First-principles data

Calculations on orthorhombic ordered Hf₁.₅Ti₀.₅Pt₃ [Amm2, No. 38] with PBEsol yield a DOS near E_F (about ±0.4 eV) of 0.523 states/eV per atom and an enthalpy of mixing ΔH_mix from the I4/mmm end members Hf₂Pt₃ and Ti₂Pt₃ of 8.101 meV per atom.
Calculations on a neutral La vacancy in LaCr2Si2C [P4/mmm] (24-atom cell, from the pure elements) with r2SCAN (remark: doubtful: the cells may be in different spin or electronic states, so their differences needn't come from the stated change) yield a ΔE_f of 3.00 eV.
With rev-vdW-DF2, we obtain for bromine at the selenium position (site 2 of 3) in trigonal ordered W₀.₂₅Mo₀.₇₅Se₀.₇₅Te₁.₂₅ [P3m1, No. 156] (substitution level 1/9) a substitutional energy of 0.77 eV.
Calculations on orthorhombic NbCoGe(010) [Pnma, No. 62] (slab thickness = 7.4 Å) with PBEsol yield a DOS near E_F (about ±0.2 eV) of 1.063 states/eV per atom.
Calculations on the (110) surface of MgSc2Zn [P4mm] (11.1 Å film) with r2SCAN yield a DOS near E_F (about ±0.2 eV) of 1.057 states/eV per atom.
Calculations on a neutral indium interstitial in rhombohedral ordered In₀.₂₅Al₀.₇₅As₀.₇₅Sb₀.₂₅ [R3m, No. 160] (32 atoms per supercell, pure elements as reference) with r2SCAN yield a ΔE_f of 3.26 eV.
Calculations on tetragonal MgMnAu₂ [P4/mmm, No. 123] with HSE06 yield a magnetic moment of 1.13 μB/atom.
With OFR2, we obtain for hafnium at the yttrium position in hexagonal YNi₂Zn₃ [P6/mmm, No. 191] (substitution level 1/6) a DOS near E_F (about ±0.4 eV) of 0.596 states/eV per atom.